Computed values

Compound, Space group, Method, Maximum thickness-extensional electromechanical coupling k_t² [%], "d33,max [pC/N]", "e33,max [C m⁻²]", "Largest transverse piezoelectric stress coefficient e31,f of a film clamped in plane [C m⁻²]", Maximum longitudinal piezoelectric voltage coefficient [mV m/N], Hydrostatic piezoelectric coefficient dh [pC/N]
BiGaO3, Pmc2_1, r²SCAN, 22.2, 34.6, 4.63, 3.64, 108.1, 19.6